compound & system & functional & remark & result \\
\hline
In-Ga-O in the amorphous phase (In:Ga at. ratio 3:1) & O atom (bonded to 4 In at 2.03 to 2.28 Å), defect-free, melt-quenched sample 7 & HSE06 on r2SCAN geometries & such values missed their lab check; a learned potential made the glass; the sign means little, as η is near 1 & quadrupole coupling C_Q of ¹⁷O -1.60 MHz \\
amorphous Ga-Zn oxide (Ga:Zn = 2:1) & O atom (bonded to 1 Ga and 2 Zn; 3.90 Å from the defect) at interstitial H (charge -1; as H on metal; nearest metals Ga at 1.6 Å, Zn at 1.8 Å, Ga at 3.0 Å, Ga at 3.1 Å and Ga at 3.2 Å) & HSE06 on r2SCAN geometries & such values missed their lab check; a learned potential made the glass; usually not the lowest form at this charge; includes a lasting rearrangement of the glass & quadrupole coupling C_Q of ¹⁷O 3.97 MHz \\
amorphous mixed oxide of indium, gallium and zinc in the atomic proportions 3:2:1 & O atom (bonded to 3 In and 1 Zn; 3.37 Å from the defect) at interstitial H (charge -1; as a hydroxyl; nearest metals Ga at 2.4 Å, In at 2.8 Å, Zn at 2.9 Å, Zn at 3.0 Å and Ga at 3.6 Å) & DFT-r2SCAN & such values missed their lab check; a learned potential made the glass; it may ionize in a larger cell; metals trap two of the electrons, and in HSE06 such forms are almost never as stable as charge +1; includes a lasting rearrangement of the glass & quadrupole coupling C_Q of ¹⁷O -2.63 MHz; field-gradient asymmetry η 0.53 \\
amorphous Ga-Zn oxide (Ga:Zn = 1:2) & O atom (bonded to 3 Zn; 3.89 Å from the defect) at interstitial H (charge -1; as H on metal; nearest metals Zn at 1.6 Å, Zn at 1.7 Å, Zn at 2.0 Å, Zn at 2.7 Å and Zn at 3.4 Å) & LAK on r2SCAN geometries & such values missed their lab check; a learned potential made the glass; usually not the lowest form at this charge; the sign means little, as η is near 1 & quadrupole coupling C_Q of ¹⁷O 3.69 MHz \\